Ta((CH3)3CN)N adsorbed on N-terminated ε-TaN(10-11); rev-vdW-DF2; d(Ta_ads–N_surf), shortest: 2.03 angstrom; minimum Ta-Ta bond length between adsorbate and surface: 2.69 angstrom; d(N_ads–Ta_surf), shortest: 2.02 angstrom; longest carbon-carbon bond length in the adsorbate: 1.55 angstrom; internal Ta-C bond length of the adsorbate: 2.66 angstrom; longest tantalum-nitrogen bond length in the adsorbate: 2.04 angstrom
amorphous SiO2 with 4.1 OH per nm², reaction O-H* + MoO2Br2 → O-MoOBr2(OH)*, 1.45 nm² cell; HSE06-D3(BJ)//r2SCAN+rVV10 (remark: not checked against measurements; one patch of a glass that a learned potential made; the slab has a lower form); energy of the adsorbed products relative to the separated reactants: -0.34 eV
reaction Mo((CH3)3CNH)((CH3)3CN)(NH)* + H* → Mo((CH3)3CN)(NH)* + (CH3)3CNH2* on Mo/N-terminated β-Mo2N(001); optB88-vdW//rev-vdW-DF2 (remark: this method puts whole depositions too far uphill; the program warned about an electronic state); ΔE<sub>rxn</sub> (species adsorbed separately): 0.21 eV
amorphous 4:2:3 indium-gallium-zinc oxide, In atom (with a share of the trapped electrons; neighbours O at 2.06, 2.11, 2.22 and 2.36 Å; nearest metal In at 2.72 Å; 3.79 Å from the defect) at interstitial H (charge -1; as a hydroxyl; nearest metals Zn at 2.4 Å, Ga at 2.5 Å, Zn at 3.0 Å, In at 3.2 Å and Ga at 3.3 Å); DFT (r2SCAN) (remark: not checked against measurements; a learned potential made the glass; it may ionize in a larger cell; metals trap two of the electrons, and in HSE06 such forms are almost never as stable as charge +1; includes a lasting rearrangement of the glass; without the cell's charged background, about 0.2 eV higher per unit of positive charge; with the core hole its sign may differ); In 1s binding energy shift in the initial-state approximation, relative to the In mean in the pristine film: -0.04 eV; ΔE<sub>B</sub>(In 1s, initial state) with respect to the same site in the defect-free cell: -0.22 eV